{"compound": "Sn2HfTiO6", "space_group": "Amm2", "system": "-2.4% uniaxial strain along [001]", "method": "PBEsol", "longest center-to-vertex distance in the O coordination polyhedron [Å]": 2.190, "mean transverse strain ε_trans [%]": 0.532}